Computed values

rev-vdW-DF2 run on Ru(10-15) with adsorbed CCO finished: minimum bond length from adsorbed-species carbon to surface ruthenium = 2.00 Å, minimum bond length from adsorbed-species oxygen to surface ruthenium = 2.13 Å, d(C–C) in the adsorbate = 1.43 Å, d(C–O) in the adsorbate = 1.29 Å